Calculated properties

Ba3MnPaS6 (R-3c) | r2SCAN+rVV10 | nearest neighbours (Mn–S): 2.59 Å | nearest neighbours (Pa–S): 2.74 Å | nearest neighbours (Ba–S): 3.15 Å
C6H7ClCoN2O3 (P21/c) | r2SCAN+rVV10 | nearest neighbours (O–H): 0.99 Å | nearest neighbours (C–H): 1.08 Å | nearest neighbours (C–O): 1.25 Å | nearest neighbours (C–N): 1.33 Å | nearest neighbours (H–Cl): 2.03 Å | nearest neighbours (Co–O): 2.04 Å
Rb4US5 (I4/m, No. 87) | r2SCAN+rVV10 | nearest neighbours (U–S): 2.54 Å | nearest neighbours (Rb–S): 3.24 Å
BaCuSnSb (Cmcm) | r2SCAN+rVV10 | nearest neighbours (Cu–Sb): 2.61 Å | nearest neighbours (Cu–Sn): 2.71 Å | nearest neighbours (Ba–Sb): 3.58 Å
Ti2VCl6 (C2/m) | r2SCAN+U+rVV10 | nearest neighbours (V–Cl): 2.50 Å | nearest neighbours (Ti–Cl): 2.55 Å
RaICl (Pnma) | r2SCAN+rVV10 | nearest neighbours (Ra–Cl): 3.22 Å | nearest neighbours (Ra–I): 3.65 Å
ErCo2Si2 (I4/mmm, No. 139) | r2SCAN | nearest neighbours (Co–Si): 2.25 Å | nearest neighbours (Er–Si): 2.98 Å
BaMn<sub>3</sub>(CO<sub>3</sub>)<sub>4</sub> (R32) | r2SCAN+U | nearest neighbours (C–O): 1.28 Å | nearest neighbours (Mn–O): 2.12 Å | nearest neighbours (Ba–O): 2.62 Å
TlFeP<sub>3</sub>O<sub>9</sub> (P1) | r2SCAN+U | nearest neighbours (P–O): 1.48 Å | nearest neighbours (Fe–O): 2.10 Å | nearest neighbours (Tl–O): 2.83 Å
PdCu<sub>2</sub>Au<sub>2</sub>Zn<sub>2</sub> (C2/m) | r2SCAN | nearest neighbours (Cu–Zn): 2.63 Å | nearest neighbours (Pd–Zn): 2.67 Å | nearest neighbours (Au–Zn): 2.69 Å
Cs<sub>2</sub>NdHoO<sub>4</sub> (P-3m1) | r2SCAN | nearest neighbours (Ho–O): 2.34 Å | nearest neighbours (Nd–O): 2.41 Å | nearest neighbours (Cs–O): 3.08 Å
LaIn<sub>2</sub>GaBr<sub>6</sub> (R3) | r2SCAN+rVV10 | nearest neighbours (La–Br): 2.93 Å | nearest neighbours (Ga–Br): 3.07 Å | nearest neighbours (In–Br): 3.22 Å
CmPtP (P-6m2) | r2SCAN | nearest neighbours (Pt–P): 2.40 Å | nearest neighbours (Cm–Pt): 3.12 Å
K<sub>3</sub>NaU<sub>3</sub>S<sub>8</sub> (R-3m) | r2SCAN+rVV10 | nearest neighbours (U–S): 2.69 Å | nearest neighbours (Na–S): 2.87 Å | nearest neighbours (K–S): 3.15 Å
Cs<sub>2</sub>HfF<sub>6</sub> (P-3m1) | r2SCAN | nearest neighbours (Hf–F): 2.01 Å | nearest neighbours (Cs–F): 3.10 Å
MgPd4Zn5 (P4/mmm) | r2SCAN | nearest neighbours (Pd–Zn): 2.60 Å | nearest neighbours (Mg–Zn): 2.79 Å